Computed values

InGaN2 (space group Pmc21), In migration by the vacancy mechanism, charge: 3, path: the easiest that leads in all three directions / r²SCAN on a learned potential's paths / 3D migration energy E_m restricted to the mobile ion's regular lattice sites 4.18 eV